Y2SeS2 (space group Immm), at 300 K by r2SCAN+rVV10 -> median speed of the phonons responsible for heat conduction along the easiest heat-flow direction 2.1 km/s, τ$_{median}$ of heat carriers along the axis of largest κ 14 ps
Ba$_3$Se$_2$S (space group Immm) by r2SCAN+rVV10 -> Ba RMS displacement per axis at 0 K 0.040 Å, Se RMS displacement per axis at 0 K 0.046 Å, S RMS displacement per axis at 0 K 0.058 Å
Na$_6$Be$_8$O$_{11}$ (space group P-1), holes by r2SCAN + spin-orbit coupling -> maximum S²σ/τ at 300 K 11 ×10¹⁰ W/(m K² s), maximum S²σ/τ at 600 K 12 ×10¹⁰ W/(m K² s), maximum S²σ/τ at 900 K 11 ×10¹⁰ W/(m K² s)
CuSb$_3$(PO$_4$)$_6$ (space group R3), 300 K by r²SCAN -> 50% thermal conductivity accumulation frequency at 100 nm grain size 65 cm^-1, 90% thermal conductivity accumulation frequency at 100 nm grain size 237 cm^-1